{"compound": "pristine Cu(111)", "system": "Si atom (bonded to 2 N and 2 C) of intact adsorbed SiMe2(NMe2)2, adsorbate coverage of 1.14 per nm²", "method": "r2SCAN on r2SCAN+rVV10 geometries", "Q_Bader of Si (ground state) [e]": 2.91}
{"compound": "the aqueous conversion of [Sn(OH)(H2O)5]³⁺ (octahedral, singlet) to [Sn(OH)(H2O)6]³⁺ (pentagonal bipyramidal, singlet)", "system": "balanced by liquid water", "method": "ωB97M-V/SMD//B3LYP-D4 with 12 explicit outer waters and a learned potential's vibrations", "remark": "not checked against measurements; unsure by about 10 kJ/mol", "standard free energy change ΔG° at 25 °C [kJ/mol]": 47.0}
{"compound": "quartz (SiO2)", "space_group": "No. 154", "system": "H_i-V_O complex, charge -1, atom: Si with 1 H at 1.53 Å, 3 O at 1.69 to 1.77 Å and 1 Si at 2.43 Å, 1.2 Å from the defect", "method": "HSE06 ΔSCF on r2SCAN geometries", "remark": "such values missed their lab check; the frozen core may make Si's shifts 10 to 20% too large", "Si 2p XPS chemical shift relative to the defect-free host [eV]": -2.68}
{"compound": "Al* on Ni(111)", "method": "RPBE//rev-vdW-DF2", "remark": "the same calculation in rev-vdW-DF2 missed its lab check", "formation energy relative to Al(s) [eV]": -0.31}
{"compound": "amorphous indium gallium zinc oxide (In:Ga:Zn = 2:3:1 in atomic ratio) with interstitial oxygen", "system": "at a site where it rests at charge 0 as a peroxide ion, with O bonded to In at 2.13 Å, In at 2.19 Å, and O bonded to Ga at 2.00 Å, Zn at 2.01 Å, Fermi level at the conduction band minimum, against ½O2", "method": "HSE06 (relaxed in HSE06)", "remark": "a learned potential made the glass; not checked against measurements, and a related check on crystals missed; one site in one model", "energy required to form the defect in charge state 0 [eV]": 0.98, "energy required to form the defect in charge state -1 [eV]": 0.87, "energy required to form the defect in charge state -2 [eV]": -0.74}
{"compound": "amorphous Ga2O3", "system": "Ga atom (neighbours O at 1.85, 1.87, 1.89, 1.97 and 2.12 Å; nearest metal Ga at 3.00 Å; 4.21 Å from the defect) at an O vacancy holding one H (charge 0; as H on metal; the missing O was bonded to 2 Ga; nearest metals Ga at 1.2 Å, Ga at 2.2 Å, Ga at 3.2 Å, Ga at 3.5 Å and Ga at 3.5 Å)", "method": "HSE06 on r2SCAN geometries", "remark": "a learned potential made the glass; this form is never the stable one in HSE06", "N_s↑ − N_s↓ in the atom's PAW sphere [electrons]": 0.001, "n_p↑ − n_p↓ within the atomic PAW sphere [electrons]": 0.001, "spin-up minus spin-down d occupation in the atom's PAW sphere [electrons]": 0.001}
{"compound": "otherwise H-covered Ge(110)", "system": "band of the Si-H stretch of SiH3 bonded to Si (2 modes per cell) at the reacting site after the step Si2H6(g) → Si2H5* + H* (at two bonded surface atoms (bare Ge and bare Ge)), 1.4 nm² cell", "method": "r2SCAN+rVV10", "remark": "the product may have lower forms", "lowest harmonic frequency in the band [cm-1]": 2195, "upper end of the band's harmonic frequency range [cm-1]": 2217}
{"compound": "otherwise H-covered Si(110)", "system": "band of the bend of SiH bonded to two Cl and Si (the higher in wavenumber of 2 such; one mode per cell) at the reacting site after the step SiH2Cl2(g) → SiHCl2* + H* (at two bonded surface atoms (bare Si and bare Si)), 1.3 nm² cell", "method": "r2SCAN+rVV10", "remark": "not checked against measurements; this method's intensities are noisy on Si and Ge, and weak ones by twofold or more; the product may have lower forms", "integrated IR absorption intensity per cell, polarised along the surface normal [km/mol]": 0.2}
{"compound": "Cl on O's site in amorphous In-Zn oxide (In:Zn = 1:1)", "system": "at an O site originally bonded to Zn at 1.95 Å, In at 2.05 Å, In at 2.11 Å", "method": "r²SCAN", "remark": "a learned potential made the glass; not checked against measurements; one site in one model; includes a lasting rearrangement of the glass", "reaction energy for filling the oxygen vacancy with ½Cl2 (charge state 0 → +1, Fermi level at the CBM, negative if favorable) [eV]": -2.34, "reaction energy for filling the oxygen vacancy with ½Cl2 (charge state +2 → +1, Fermi level at the CBM, negative if favorable) [eV]": -1.84}
{"compound": "amorphous InGaZnO4 of low density (4.75 g/cm³)", "system": "O atom (bonded to 3 In; 3.45 Å from the defect) at an O vacancy holding one H (charge -1; as H on metal; the missing O was bonded to 2 In, 1 Ga and 1 Zn; nearest metals Ga at 1.7 Å, Zn at 2.6 Å, In at 2.6 Å, In at 3.0 Å and Zn at 3.4 Å)", "method": "HSE06 on r2SCAN geometries", "remark": "such values missed their lab check; a learned potential made the glass; it may ionize in a larger cell; metals trap two of the electrons, and in HSE06 such forms are almost never as stable as charge +1; includes a lasting rearrangement of the glass", "nuclear quadrupole coupling constant C_Q of ¹⁷O [MHz]": 5.60}
{"compound": "the gas-phase dissociation Sn(NH2)3 → Sn(NH2)2 + NH2", "method": "r2SCAN-D4//ωB97X-D3(BJ)", "remark": "not checked against measurements", "BDE at 0 K [eV]": 1.28}
{"compound": "the aqueous equilibrium [Zn(H2O)6]²⁺ + C6H4O2²⁻ ⇌ [Zn(C6H4O2)(H2O)4] + 2 H2O", "system": "ligand, in any protonation state: catecholate", "method": "r2SCAN-D4/SMD//B3LYP-D4 with no outer waters", "remark": "the same calculation in ωB97M-V/SMD missed its lab check; the method's mean absolute error on like measurements is 8.8 log units", "base-10 logarithm of the binding constant K at 25 °C": 23.7}
{"compound": "the reaction Al(C2H5)2* + TaI5* → Al(C2H5)2I* + TaI4* on Al-terminated Al3Ta(110)", "method": "optB88-vdW//rev-vdW-DF2", "remark": "this method puts whole depositions too far uphill", "ΔE of reaction with adsorbates at infinite separation [eV]": -1.59}
{"compound": "CNH* → NH* + C* on Mo(111)", "method": "harmonic transition-state theory on rev-vdW-DF2", "remark": "this method missed its lab check on barriers", "lg(k_fwd/s⁻¹) at 200 °C": 7.3, "lg(k_fwd/s⁻¹) at 300 °C": 8.3, "lg(k_fwd/s⁻¹) at 400 °C": 9.0, "log10(k_rev/s⁻¹) at 300 °C, per site at unit coverages": 4.1}
{"compound": "gas-phase reaction GaMe2(iBu) → GaMe2 + iBu", "method": "ωB97M-V//PBE0-D3(BJ)", "remark": "not checked against measurements", "BDE_298 [kJ/mol]": 302.6, "free energy change ΔG for the reaction at 298 K, 1 bar [kJ/mol]": 249, "free energy change ΔG for the reaction at 500 K, 1 bar [kJ/mol]": 211, "free energy change ΔG for the reaction at 700 K, 1 bar [kJ/mol]": 172}
{"compound": "Sr5Ti4O13 member of the Ruddlesden-Popper homologous series", "system": "(001) film at +0.5% biaxial strain, space group Cc, the ideal Ruddlesden-Popper cell's axes a ≤ b", "method": "PBEsol", "remark": "not checked against measurements", "lattice parameter along the a axis [Å]": 3.905, "length of lattice vector b [Å]": 3.905, "c lattice parameter [Å]": 35.690, "V_f.u. [Å^3]": 272.15, "mean bridging-anion bond angle between neighbouring octahedra [°]": 174.4}
{"compound": "zinc-blende GeSi", "system": "point defect Pb_Si, ordered cell, neutral defect", "method": "r²SCAN", "direction-independent on-site spring constant k of lead [eV/Å²]": 11.3}
{"compound": "NiAl", "space_group": "No. 221", "system": "V_Ni at the (112) APB, one half-crystal displaced by 1/2[11-1] relative to the other", "method": "r²SCAN", "remark": "not checked against measurements", "ΔE_seg (site adjacent to the fault plane, nearest position, negative = segregation favored) [eV]": 0.251, "segregation energy at the lowest-energy site near the fault (negative = bound) [eV]": -0.133}
{"compound": "gaseous TeMeBr", "method": "PBE0-D3(BJ)", "r(Te-C) between the central atom and the ligand [Å]": 2.129, "r(Te-Br) between the central atom and the ligand [Å]": 2.489, "intrinsic atomic orbital charge on the central Te [e]": 0.38, "Bader charge of the central Te atom [e]": 0.56}
{"compound": "AlOF in amorphous form", "system": "top Al atom (originally bonded to 4 F and 2 O) carrying 1 OCH3 (the surface has 1 F fewer), with surface reconstruction, 1.39 nm² surface cell", "method": "r2SCAN+rVV10", "remark": "one site of one small amorphous model", "Bader net atomic charge (NAC) of Al [e]": 2.62, "net Bader charge of all ligands [e]": -0.85, "distance the Al atom is displaced outwards [Å]": 0.04, "minimum bond length of the Al atom to the surface [Å]": 1.84, "remaining back-bond count of the Al atom to the surface": 4}
{"compound": "gas-phase reaction AlCl2(OiPr) → AlHCl2 + Me2CO", "method": "PBE0-D3(BJ)", "remark": "not checked against measurements; the saddle lies below the separated products", "one-step activation enthalpy at 298 K [kJ/mol]": 112.1, "activation entropy ΔS‡ at T = 298 K and p = 1 bar for a single step [J/(mol K)]": -5}
{"compound": "hexagonal La2O3", "space_group": "P-3m1", "system": "Zn on La's site, net spin 1 μB at charge -2 and 0 μB at charge -3", "method": "HSE06", "remark": "one charge is never the lowest (negative U)", "total mass-weighted distortion ΔQ (-2/-3) [amu^½ Å]": 5.09, "largest atomic displacement between the -2 and -3 charge states [Å]": 0.47}
{"compound": "Mo(NH2)F2* dissociation to MoF2* + NH2* on β-Mo2N(001) (Mo/N termination)", "method": "optB88-vdW//rev-vdW-DF2", "remark": "this method puts whole depositions too far uphill", "ΔE of reaction with adsorbates at infinite separation [eV]": 0.21}
{"compound": "H loss from cyclo[C(CHCH3)CHCHCHCH]* to the surface, giving cyclo[C(CHCH2)CHCHCHCH]* + H*, on Al/Co-terminated CoAl(110)", "method": "harmonic transition-state theory on r2SCAN+rVV10//rev-vdW-DF2", "remark": "the same calculation in rev-vdW-DF2 missed its lab check on barriers; the slab's lower magnetic state isn't used", "lg(k_fwd/s⁻¹) at 200 °C": 11.7, "lg(k_fwd/s⁻¹) at 300 °C": 11.8, "lg(k_fwd/s⁻¹) at 400 °C": 11.9, "log10(k_rev/s⁻¹) at 300 °C, per site at unit coverages": 5.2, "log10 of the fraction of gas-phase collisions with the surface that lead to reaction at 300 °C": 0.0}
{"compound": "SiCl2CH3* fragmentation step giving CH3* + SiCl2* on a CoSi(100) slab with an Co/Si mixed termination", "method": "optB88-vdW//rev-vdW-DF2", "remark": "the same calculation in rev-vdW-DF2 missed its lab check", "forward activation barrier from the adsorbed reactant [eV]": 1.08}
{"compound": "gaseous SnMe3(OiPr)", "system": "name: isopropoxotrimethyltin", "method": "r2SCAN-D4//ωB97X-D3(BJ)", "remark": "not checked against measurements", "ionization energy without geometry relaxation [eV]": 8.43, "adiabatic ionization energy (AIE) [eV]": 8.12}
{"compound": "Sc-doped, O-deficient tetragonal HfO2 (P42/nmc) with Sc on 12.5% of cation sites and compensating vacancies on 3.12% of O sites", "system": "coherent with the (001) plane of the polar phase at +2% biaxial strain, in its own most stable orientation, one SQS supercell (Hf28Sc4O62)", "method": "HSE06 on r2SCAN+rVV10 geometries", "remark": "not checked against measurements; the tetragonal cell is distorted, and is tetragonal only on average", "theoretical band-gap energy (counting any defect levels) [eV]": 5.7}
{"compound": "amorphous oxide with a metal composition of In:Ga:Zn = 2:2:1", "system": "O atom (bonded to 2 In and 1 Ga; 3.12 Å from the defect) at interstitial H (charge +1; as a hydroxyl; nearest metals Zn at 2.4 Å, Zn at 2.4 Å, In at 2.7 Å, In at 3.4 Å and Ga at 3.5 Å)", "method": "LAK on r2SCAN geometries", "remark": "such values missed their lab check; a learned potential made the glass", "nuclear quadrupole coupling constant C_Q of ¹⁷O [MHz]": 3.71}
{"compound": "gas-phase reaction AsMe3 + NH3 → AsMe2(NH2) + CH4", "method": "CCSD(T)//PBE0-D3(BJ)", "remark": "not checked against measurements; the barrier from the reactants' complex may be much higher", "enthalpy of activation at 298 K (one step, relative to separated reactants) [kJ/mol]": 263.4}
{"compound": "gaseous Ti(vinyl)Cl3", "system": "name: trichloro(vinyl)titanium", "method": "ωB97X-D3(BJ)", "zero-point vibrational energy (ZPVE) [eV]": 1.250}
{"compound": "HfCl4 adsorbed on zinc-blende ZnS(110), with one H2S for each top Zn, a third of them split into SH and H", "system": "coverage 0.82 per nm², intact", "method": "r2SCAN+rVV10", "remark": "at best metastable, as a reacted form is lower in r2SCAN+rVV10", "minimum Hf-S distance between adsorbate Hf and surface S [Å]": 2.75, "shortest S-H···Cl hydrogen bond length, from surface H to acceptor Cl [Å]": 2.36, "maximum change in Hf–Cl bond length upon adsorption [Å]": 0.056}
{"compound": "ion-pair dissociation of gaseous NH into N⁺ and H⁻ by electron impact", "method": "B2GP-PLYP-D3(BJ)//ωB97X-D3(BJ)", "remark": "not checked against measurements", "thermochemical reaction threshold ΔE(0 K) [eV]": 17.34}